Computed values

LiAgTc₂O₈ (P3̄m1) by r²SCAN → effective mass of conduction electrons within the a–b plane 4.2 mₑ, effective electron mass in the c direction 5.1 mₑ
Rb₃W₂Cl₉ (P6₃/mmc) by r²SCAN+U+rVV10 → effective mass of conduction electrons within the a–b plane 4.2 mₑ, effective electron mass in the c direction 5.5 mₑ
Sr₂IO₅ (C2) by r²SCAN → conduction-band effective mass along b 1.9 mₑ, electron effective mass at 10° from [101̄] 2.3 mₑ, electron effective mass at 19° from [101] 6.2 mₑ
Ca₃Al₂Sb₄ (C2/c) by r²SCAN+rVV10 → electron eff. mass (2° off the (100) normal) 0.52 mₑ, conduction-band effective mass along b 0.58 mₑ, electron effective mass at 2° from the c axis 0.79 mₑ
Sc₂Se₂S (C2/m) by r²SCAN → electron effective mass m_e* at 18° from a 0.60 mₑ, conduction-band effective mass along b 1.1 mₑ, m_e* at 18° from the ab-plane normal 2.1 mₑ
Ba₂Ag₈Se₇ (Pmn2₁) by r²SCAN → conduction-band effective mass along b 0.25 mₑ, electron effective mass along the a axis 0.37 mₑ, effective electron mass in the c direction 0.43 mₑ
HS₂IO₈ (P2₁/c) by r²SCAN+rVV10 → conduction-band effective mass along b 1.2 mₑ, electron effective mass at 16° from [101̄] 36 mₑ
(NH₄)₂SiF₆ (ammonium hexafluorosilicate) (P6₃mc) by r²SCAN+rVV10 → effective mass of conduction electrons within the a–b plane 0.56 mₑ, effective electron mass in the c direction 0.53 mₑ
AcScGeO5 (C2/c) by r²SCAN → electron eff. mass (19° off the (100) normal) 0.42 mₑ, conduction-band effective mass along b 0.43 mₑ, electron effective mass at 19° from the c axis 0.53 mₑ
Ba₂UO₅ (C2/c) by r²SCAN → effective electron mass in the c direction 14 mₑ
C₁₀H₂N₄O₈Pb₃ (C2/c) by r²SCAN+rVV10 → electron eff. mass (19° off the (100) normal) 1.9 mₑ, conduction-band effective mass along b 3.7 mₑ, electron effective mass at 19° from the c axis 11 mₑ
PbSn₃S₄ (Pm) by r²SCAN+rVV10 → electron effective mass at 18° from [101̄] 0.088 mₑ, conduction-band effective mass along b 0.74 mₑ, m_e* along [101] 1.1 mₑ
Np₂NCl₃ (C2/m) by r²SCAN → conduction-band effective mass along b 2.3 mₑ, electron effective mass at 2° from [101̄] 3.7 mₑ, m_e* at 22° from the ab-plane normal 10 mₑ
NaCr₃S₅ (C2/m) by r²SCAN → electron effective mass along the a axis 1.5 mₑ, conduction-band effective mass along b 2.0 mₑ, electron effective mass perpendicular to the ab plane 8.3 mₑ
Tl2TbScTe4 (P2/m) by r²SCAN+rVV10 → electron effective mass along the a axis 0.51 mₑ, conduction-band effective mass along b 0.64 mₑ, electron effective mass perpendicular to the ab plane 24 mₑ
FeTi₂O₅ (iron dititanate) (C2/c) by r²SCAN+U → electron effective mass at 2° from the c axis 1.9 mₑ, electron eff. mass (2° off the (100) normal) 4.4 mₑ, conduction-band effective mass along b 17 mₑ
KLa(NH₂)₄ (C2/c) by r²SCAN → conduction-band effective mass along b 0.49 mₑ, electron effective mass m_e* at 7° from a 0.53 mₑ, m_e* at 7° from the ab-plane normal 0.55 mₑ
LiSr₂BiO (P4/mmm) by r²SCAN → effective mass of conduction electrons within the a–b plane 0.24 mₑ, effective electron mass in the c direction 0.14 mₑ
Ga₄TeSe₃ (P6₃mc) by r²SCAN+rVV10 → effective mass of conduction electrons within the a–b plane 0.15 mₑ, effective electron mass in the c direction 0.17 mₑ
TlCeCuS₃ (Cmcm) by r²SCAN → electron effective mass along the a axis 12 mₑ, effective electron mass in the c direction 37 mₑ
ScPS₄ (scandium thiophosphate) (P1̄) by r²SCAN+rVV10 → electron effective mass m_e* at 25° from a 0.81 mₑ, electron effective mass m* along a direction tilted 25° from the reciprocal axis b* 1.0 mₑ, m_e* at 17° from the ab-plane normal 5.1 mₑ
SrCu(SeO3)2 (C2/c) by r²SCAN → conduction-band effective mass along b 13 mₑ
CdSbO2Cl (P21/m) by r²SCAN → electron effective mass m_e* at 6° from a 0.54 mₑ, conduction-band effective mass along b 0.90 mₑ, m_e* at 6° from the ab-plane normal 1.0 mₑ
MgSb₂O₂(PO₄)₂ (P1) by r²SCAN → electron effective mass at 8° from the c axis 0.37 mₑ, electron effective mass m* along a direction tilted 14° from the reciprocal axis b* 0.81 mₑ, electron effective mass m_e* at 17° from a 2.1 mₑ
C₁₄H₈O₄ (P2₁/c) by r²SCAN+rVV10 → electron effective mass m_e* at 2° from a 1.1 mₑ, conduction-band effective mass along b 2.0 mₑ, m_e* at 2° from the ab-plane normal 15 mₑ
CsC₄O₃SF₉ (P2₁) by r²SCAN+rVV10 → conduction-band effective mass along b 2.6 mₑ, electron effective mass m_e* at 13° from a 3.1 mₑ, m_e* at 13° from the ab-plane normal 7.0 mₑ
Rb₃NaAu₂As₂ (Pm) by r²SCAN+rVV10 → conduction-band effective mass along b 0.17 mₑ, m_e* along [101̄] 0.61 mₑ, electron effective mass at 2° from [101] 0.79 mₑ
CaHfSi₂O₇ (C2) by r²SCAN → electron effective mass m_e* at 16° from a 0.60 mₑ, conduction-band effective mass along b 0.74 mₑ, m_e* at 16° from the ab-plane normal 0.78 mₑ
BaCuScTe₃ (P2₁/m) by r²SCAN+rVV10 → conduction-band effective mass along b 0.29 mₑ, electron effective mass along the a axis 0.48 mₑ, electron effective mass perpendicular to the ab plane 20 mₑ
GdH3 (P-3c1) by r²SCAN → effective mass of conduction electrons within the a–b plane 0.47 mₑ, effective electron mass in the c direction 0.55 mₑ
Cs₃Cu₂I₅ (Pnma) by r²SCAN+rVV10 → conduction-band effective mass along b 0.28 mₑ, effective electron mass in the c direction 0.37 mₑ, electron effective mass along the a axis 0.40 mₑ
CsYCdBr₆ (P312) by r²SCAN+rVV10 → effective mass of conduction electrons within the a–b plane 0.63 mₑ, effective electron mass in the c direction 1.4 mₑ